{"compound": "germanium (space group Fd-3m) substitutionally doped with zinc to 6.8×10²⁰ atoms/cm³ (1.56 atomic percent)", "system": "non-SOC calculation, ordered array of neutral impurities, host at its undoped r2SCAN lattice constants, conduction band edge defined at L", "method": "LAK on r2SCAN geometries", "remark": "the same calculation in HSE06 missed its lab check", "computed doping-induced band gap change between the host-like band edges [eV]": -0.136}
{"compound": "InP (F-43m) with Al on 1.56% of the In sites (3.1×10²⁰ cm⁻³)", "system": "periodic array of neutral dopants, at the undoped r2SCAN+rVV10 lattice, no spin-orbit coupling", "method": "LAK on r2SCAN geometries", "remark": "the same calculation in HSE06 missed its lab check", "computed doping-induced band gap change between the host-like band edges [eV]": 0.011}
{"compound": "Al-doped ZnTe (F-43m, 2.8×10²⁰ cm⁻³, 1.56% of Zn sites substituted)", "system": "neutral dopants in a periodic supercell, lattice constants fixed at the undoped r2SCAN+rVV10 values, without SOC", "method": "r²SCAN", "remark": "the same calculation in HSE06 missed its lab check", "computed doping-induced band gap change between the host-like band edges [eV]": -0.018}
{"compound": "B-doped GaSb (F-43m, 5.5×10²⁰ cm⁻³, 3.12% of Ga sites substituted)", "system": "neutral dopants in a periodic supercell, lattice constants fixed at the undoped r2SCAN+rVV10 values, without SOC", "method": "r²SCAN", "remark": "the same calculation in HSE06 missed its lab check; other states lie between the host-like edges", "computed doping-induced band gap change between the host-like band edges [eV]": -0.074}
{"compound": "Te-doped BP (F-43m, 6.25% of P sites substituted, 2.7×10²¹ cm⁻³)", "system": "periodic neutral impurities, r2SCAN lattice of the undoped host, spin-orbit coupling neglected", "method": "HSE06 on r2SCAN geometries", "remark": "this method missed its lab check", "computed doping-induced band gap change between the host-like band edges [eV]": -0.149}
{"compound": "InAs (F-43m) with Hg on 6.25% of the In sites (1.1×10²¹ cm⁻³)", "system": "periodic array of neutral dopants, at the undoped r2SCAN+rVV10 lattice, no spin-orbit coupling", "method": "r²SCAN", "remark": "the same calculation in HSE06 missed its lab check", "computed doping-induced band gap change between the host-like band edges [eV]": -0.105}
{"compound": "AlP (F-43m) with Te on 6.25% of the P sites (1.5×10²¹ cm⁻³)", "system": "periodic array of neutral dopants, at the undoped r2SCAN lattice, no spin-orbit coupling", "method": "LAK on r2SCAN geometries", "remark": "the same calculation in HSE06 missed its lab check", "computed doping-induced band gap change between the host-like band edges [eV]": -0.045}
{"compound": "Si₃Ge in the P-4m2 structure with 4.17% Tl occupancy of the Si sublattice (1.5×10²¹ cm⁻³)", "system": "ordered alloy, neutral dopants (periodic supercell), site neighbored by 2 Si and 2 Ge, pristine r2SCAN lattice, site symmetry mm2, spin-orbit coupling excluded", "method": "HSE06 on r2SCAN geometries", "remark": "this method missed its lab check; another form is close in energy, and other methods may prefer it", "computed doping-induced band gap change between the host-like band edges [eV]": -0.275}
{"compound": "Sn-doped AlP (F-43m, 6.25% of Al sites substituted, 1.5×10²¹ cm⁻³)", "system": "periodic neutral impurities, r2SCAN lattice of the undoped host, spin-orbit coupling neglected", "method": "TASK on r2SCAN geometries", "remark": "the same calculation in HSE06 missed its lab check", "computed doping-induced band gap change between the host-like band edges [eV]": -0.072}
{"compound": "In-doped GaP (F-43m, 7.7×10²⁰ cm⁻³, 3.12% of Ga sites substituted)", "system": "periodic neutral impurities, r2SCAN lattice of the undoped host, spin-orbit coupling neglected", "method": "LAK on r2SCAN geometries", "remark": "the same calculation in HSE06 missed its lab check", "computed doping-induced band gap change between the host-like band edges [eV]": 0.006}
{"compound": "anatase TiO₂:Cl (I41/amd) with Cl_O on 3.12% of O sites, 1.8×10²¹ cm⁻³", "system": "neutral dopants in periodic images, cell of undoped host at r2SCAN, C_s, no SOC", "method": "TASK on r2SCAN geometries", "remark": "the same calculation in HSE06 missed its lab check", "computed doping-induced band gap change between the host-like band edges [eV]": 0.217}
{"compound": "InAs (F-43m) with Ti on 3.12% of the In sites (5.6×10²⁰ cm⁻³)", "system": "periodic array of neutral dopants, at the undoped r2SCAN+rVV10 lattice, site symmetry -42m, no spin-orbit coupling", "method": "r²SCAN", "remark": "not checked against measurements; another form is close in energy, and other methods may prefer it", "computed doping-induced band gap change between the host-like band edges [eV]": 0.196}
{"compound": "wurtzite CdS (P63mc) with Cl on 1.39% of the S sites (2.8×10²⁰ cm⁻³)", "system": "periodic array of neutral dopants, at the undoped r2SCAN+rVV10 lattice, no spin-orbit coupling", "method": "LAK on r2SCAN geometries", "remark": "the same calculation in HSE06 missed its lab check", "computed doping-induced band gap change between the host-like band edges [eV]": -0.017}
{"compound": "Sb-doped GaAs (F-43m, 6.25% of As sites substituted, 1.4×10²¹ cm⁻³)", "system": "periodic neutral impurities, r2SCAN lattice of the undoped host, spin-orbit coupling neglected", "method": "TASK on r2SCAN geometries", "remark": "the same calculation in HSE06 missed its lab check", "computed doping-induced band gap change between the host-like band edges [eV]": -0.005}
{"compound": "Mg-doped SiGe (F-43m, 6.25% of Ge sites substituted, 1.5×10²¹ cm⁻³)", "system": "neutral dopants arranged periodically in an ordered alloy, fixed undoped r2SCAN cell, without spin-orbit interaction", "method": "r²SCAN", "remark": "the same calculation in HSE06 missed its lab check", "computed doping-induced band gap change between the host-like band edges [eV]": -0.278}
{"compound": "Ga-doped InP (F-43m, 6.1×10²⁰ cm⁻³, 3.12% of In sites substituted)", "system": "neutral dopants in a periodic supercell, lattice constants fixed at the undoped r2SCAN+rVV10 values, without SOC", "method": "LAK on r2SCAN geometries", "remark": "the same calculation in HSE06 missed its lab check", "computed doping-induced band gap change between the host-like band edges [eV]": -0.030}